Calculated properties

* Cs2NaIrF6 (Fm-3m): r²SCAN fraction of the positive contribution to thermal expansion canceled by modes with negative Grüneisen parameters at 300 K (r2SCAN) 0.00 %, r2SCAN thermal pressure coefficient in the high-temperature limit 3.83 MPa/K
* Gd3LuGe4O14 (R-3m): r²SCAN bulk modulus B 214 GPa
* In6IrO12 (R-3): r²SCAN formation energy per atom -1.59 eV/atom
* TaBeB (P63/mmc), (10-13) surface: r²SCAN workfunction 4.37 eV